Calculations on Pd4Pt2Au3Bi [P4mm, tetragonal] with r²SCAN+rVV10 (remark: the magnetic order is undecided) yield a total magnetic moment per atom of 0.0 μB/atom.

Calculations on spinel Ni3S4 with DFT (r2SCAN) yield a total magnetic moment per atom of 0.0 μB/atom.

With r²SCAN+rVV10, we obtain for TcBr3 [Pmmn, orthorhombic] a total magnetic moment per atom of 0.0 μB/atom.

With DFT (r2SCAN), we obtain for Ag3As2O7 [C2/c, monoclinic] a total magnetic moment per atom of 0.0 μB/atom.

Calculations on Li8HfO6 [P63cm, hexagonal] with DFT (r2SCAN) yield a total magnetic moment per atom of 0.0 μB/atom.

With r²SCAN+U+rVV10, we obtain for PbFe7(SO4)8(OH)7·H2O [P1, triclinic] a total magnetic moment per atom of 0.0 μB/atom.

Calculations on PtSc2S4 [P-1, triclinic] with DFT (r2SCAN) yield a total magnetic moment per atom of 0.0 μB/atom.

Calculations on Sr2CaAl2N4 [C2/c, monoclinic] with DFT (r2SCAN) yield a total magnetic moment per atom of 0.0 μB/atom.

Calculations on Al3PSe3 [Cmc21] with DFT (r2SCAN) yield a total magnetic moment per atom of 0.0 μB/atom.

Calculations on Ba3Sr2Sc4NbO13 [P4/mmm, tetragonal] with DFT (r2SCAN) yield a total magnetic moment per atom of 0.0 μB/atom.

With DFT (r2SCAN), we obtain for NiRuGa2 [Fm-3m, cubic] a total magnetic moment per atom of 0.0 μB/atom.

With DFT (r2SCAN), we obtain for WAs2O7 [P21/c, monoclinic] a total magnetic moment per atom of 0.0 μB/atom.

With r²SCAN+rVV10, we obtain for RbGaSe3 [P21/c, monoclinic] a total magnetic moment per atom of 0.0 μB/atom.

With optB86b-vdW, we obtain for N2O [Pnma, orthorhombic] a total magnetic moment per atom of 0.0 μB/atom.

With r²SCANh, we obtain for Zn12TlSn12As6P17 [P1, triclinic] a total magnetic moment per atom of 0.0 μB/atom.

Calculations on ordered Cs0.5Rb0.5Hf2Zr2N5 [P2/m, monoclinic] with r²SCAN+rVV10 yield a total magnetic moment per atom of 0.0 μB/atom.